First-principles data

Mo(110)-(2×1) with 0.5 ML of O in threefold hollow sites, surface Mo atom (bonded to 2 O and 10 Mo, and to F of the adsorbate; 1.2 Å below the adsorbate-free surface's top heavy atom; one of 2 alike) beside reacted MoF6 (split into F4Mo (on Mo and O) and 2 × F (on Mo)), surface concentration Γ = 0.89 nm⁻²
functional: r2SCAN ΔSCF on r2SCAN+rVV10 geometries
remark: its lab check passed, but had no case like this; other products may be lower
core-level Mo 3d5/2 binding energy (from the Fermi level, calibrated to one measured line): 228.37 eV
core-level Mo 3d5/2 binding-energy shift (relative to the substrate's own line): 0.48 eV
initial-state part of the Mo 3d5/2 shift (relative to the substrate's own line): 0.59 eV
final-state (screening) part of the Mo 3d5/2 shift (relative to the substrate's own line): -0.11 eV